Computed values

the study of a molecule's splitting in DFT (r2SCAN, on a path from the gas that only a learned potential relaxed) gives the (101) Ni1 Sn1 Y1 surface in Pnma (remark: on (101)) a H$_2$S dissociation barrier starting from the gas-phase molecule at the r2SCAN level of 0.00 eV.
r²SCAN gives the (103) surface of CaPd5Ge2 in Immm (remark: on (103), with the saddle 0.58 eV below the gas) a H$_2$S dissociation barrier starting from the gas-phase molecule at the r2SCAN level of 0.00 eV.
r²SCAN gives the (0001) surface of SrNi3Ge2 in P63/mmc (remark: on (0001), with the saddle 0.68 eV below the gas) a H$_2$S dissociation barrier starting from the gas-phase molecule at the r2SCAN level of 0.00 eV.
the study of a molecule's splitting in DFT (r2SCAN, on a path from the gas that only a learned potential relaxed) predicts that the (0001) Ni2 Si1 Ti1 surface in P6$_3$/mmc (remark: on the Ti side of (0001)) has a H$_2$S dissociation barrier starting from the gas-phase molecule at the r2SCAN level of 0.00 eV.
r²SCAN predicts that the (11$\bar{2}$0) Al3 Pd4 Zn1 surface in R$\bar{3}$m (remark: on (11−20), with the saddle 0.01 eV below the gas) has a H$_2$S dissociation barrier starting from the gas-phase molecule at the r2SCAN level of 0.00 eV.
the study of a molecule's splitting in DFT (r2SCAN, on a path from the gas that only a learned potential relaxed) predicts that the (001) surface of Gd2Pt in Pnma (remark: on (001)) has a H$_2$S dissociation barrier starting from the gas-phase molecule at the r2SCAN level of 0.00 eV.
the study of a molecule's splitting in DFT (r2SCAN, on a path from the gas that only a learned potential relaxed) predicts that the (101) surface of SmPdAl in Pnma (remark: on (101)) has a H$_2$S dissociation barrier starting from the gas-phase molecule at the r2SCAN level of 0.00 eV.
r²SCAN predicts that the (001) As1 Hg1 Pd5 surface in P4/mmm (remark: on the Pd side of (001), with the saddle 0.53 eV below the gas) has a H$_2$S dissociation barrier starting from the gas-phase molecule at the r2SCAN level of 0.00 eV.
r²SCAN gives the (112) surface of CrNi2B4 in Immm (remark: on (112), with the saddle 0.14 eV below the gas) a H$_2$S dissociation barrier starting from the gas-phase molecule at the r2SCAN level of 0.00 eV.
r²SCAN gives the (113) Ho2 Pt9 Ta1 surface in P4/mmm (remark: on (113)) a H$_2$S dissociation barrier starting from the gas-phase molecule at the r2SCAN level of 0.00 eV.
r²SCAN gives the (001) Mg5 Pd6 Sc1 surface in P2/m (remark: on (001), with the saddle 0.25 eV below the gas) a H$_2$S dissociation barrier starting from the gas-phase molecule at the r2SCAN level of 0.00 eV.
r²SCAN predicts that the (0001) surface of Nb2Ni3Ga in P63/mmc (remark: on (0001), with the saddle 0.59 eV below the gas) has a H$_2$S dissociation barrier starting from the gas-phase molecule at the r2SCAN level of 0.00 eV.
the study of a molecule's splitting in DFT (r2SCAN, on a path from the gas that only a learned potential relaxed) predicts that the (001) Ba1 Pd5 Si2 surface in Immm (remark: on (001)) has a H$_2$S dissociation barrier starting from the gas-phase molecule at the r2SCAN level of 0.00 eV.
r²SCAN predicts that the (131) Fe1 Pt5 surface in Cmmm (remark: on (131), with the saddle 0.72 eV below the gas) has a H$_2$S dissociation barrier starting from the gas-phase molecule at the r2SCAN level of 0.00 eV.
r²SCAN predicts that the (301) surface of FePd8 in I4/mmm (remark: on (301)) has a H$_2$S dissociation barrier starting from the gas-phase molecule at the r2SCAN level of 0.00 eV.
the study of a molecule's splitting in DFT (r2SCAN, on a path from the gas that only a learned potential relaxed) gives the (116) In1 Pt7 Si2 surface in I4/mmm (remark: on (116)) a H$_2$S dissociation barrier starting from the gas-phase molecule at the r2SCAN level of 0.00 eV.
r²SCAN predicts that the (001) Pd2 Sb1 Tb5 surface in I4/mcm (remark: on the Sb side of (001), with the saddle 0.76 eV below the gas) has a H$_2$S dissociation barrier starting from the gas-phase molecule at the r2SCAN level of 0.00 eV.